Computed values

compound; system; functional; average anion off-centering along the polar direction, relative to the fluorite sites [angstrom]; half the trace of the in-plane stress tensor (tensile positive) [GPa]
polar orthorhombic Hf₀.₅Zr₀.₅O₂ (space group 29) with cation-site Sr at 3.12% and compensating O vacancies on 1.56% of the O sublattice; (111) epitaxial film, -1% biaxial strain, alloy modeled by one Zr₁₆Hf₁₅SrO₆₃ SQS; r2SCAN+rVV10; 0.287; -3.9